Calculated properties

S_Se point defect in 1L Janus MoSSe (2H), free-standing was studied in dielectric-dependent range-separated hybrid r2SCAN, where its preferred charge state when the Fermi level lies at the middle of the band gap equals 0.00 e and its only thermodynamically stable charge state equals 0.00 e. Within dielectric-dependent range-separated hybrid r2SCAN, Cl on S's site in free-standing monolayer MoS2 (2H) under 2% biaxial tension (remark: a charge is only barely stable) is found to have a preferred charge state when the Fermi level lies at the middle of the band gap of 1 e, an upper end of the range of stable charges of 1 e and a q_min (stable charge states) of -1 e. Ag_Pd substitutional impurity in unsupported 2D penta-PdSe2 was studied in r2SCAN+rVV10, where its preferred charge state when the Fermi level lies at the middle of the band gap equals 0.00 e. Within HSE06, an adatom of Cs on free-standing monolayer 2H-WS2 (remark: a further charge may be stable) is found to have a preferred charge state when the Fermi level lies at the middle of the band gap of 1 e, an upper end of the range of stable charges of 1 e and a q_min (stable charge states) of 0.00 e. O2 on P's site in free-standing monolayer phosphorene was studied in dielectric-dependent range-separated hybrid r2SCAN, where its preferred charge state when the Fermi level lies at the middle of the band gap equals 0.00 e, its upper end of the range of stable charges equals 1 e and its q_min (stable charge states) equals -1 e. Within HSE06, Sb on N's site in free-standing monolayer h-BN is found to have a preferred charge state when the Fermi level lies at the middle of the band gap of 0.00 e, an upper end of the range of stable charges of 0.00 e and a q_min (stable charge states) of -1 e. Te adatom on a freestanding 2H-WTe2 monolayer was studied in HSE06, where its preferred charge state when the Fermi level lies at the middle of the band gap equals 0.00 e and its only thermodynamically stable charge state equals 0.00 e. Within r2SCAN+rVV10, the Pt adatom on freestanding monolayer buckled arsenene is found to have a preferred charge state when the Fermi level lies at the middle of the band gap of 0.00 e. N on Te's site beside a vacancy of Te across the layer in free-standing monolayer 2H-MoTe2 was studied in dielectric-dependent range-separated hybrid r2SCAN, where its preferred charge state when the Fermi level lies at the middle of the band gap equals 0.00 e, its upper end of the range of stable charges equals 1 e and its q_min (stable charge states) equals -1 e. Within HSE06, substitutional defect Br_Se in an unsupported 2H-WSe2 sheet one monolayer thick is found to have a preferred charge state when the Fermi level lies at the middle of the band gap of 1 e, an upper end of the range of stable charges of 1 e and a q_min (stable charge states) of 0.00 e. Sn on Se's site in free-standing monolayer 1T-PtSe2 was studied in rev-vdW-DF2, where its preferred charge state when the Fermi level lies at the middle of the band gap equals 0.00 e. a vacancy of Se beside a vacancy of Se across the layer in free-standing monolayer 2H-MoSe2 was studied in HSE06, where its preferred charge state when the Fermi level lies at the middle of the band gap equals 0.00 e, its upper end of the range of stable charges equals 0.00 e and its q_min (stable charge states) equals -1 e.